DFT results

- Fe5Sn [P-3m1]: LDA calculated band gap 0.00 eV